Simulation summary

Task: estimate the r²SCAN+U result for Na$_{3}$CrO$_{4}$ in P2$_{1}$.
Answer: site moments (Cr) 0.78 μB

Task: estimate the r²SCAN result for Hf$_{2}$V$_{3}$Fe in R-3m.
Answer: site moments (Hf) 0.05 μB, site moments (V) 0.52 μB and site moments (Fe) -1.60 μB